{"compound": "3C-SiC", "space_group": "F-43m", "system": "complex formed by carbon-site oxygen and carbon-site boron (O_{C}–B_{C}), 3C polytype, charge +1, Cs symmetry, atom: the defect's B, with 4 Si as neighbours", "method": "r2SCAN", "largest principal self-force constant with all other atoms frozen [eV/Å²]": 31.1, "second-largest eigenvalue of the single-atom Hessian (all other atoms frozen) [eV/Å²]": 27.4, "smallest eigenvalue of the on-site force-constant matrix with all other atoms held fixed [eV/Å²]": 21.5}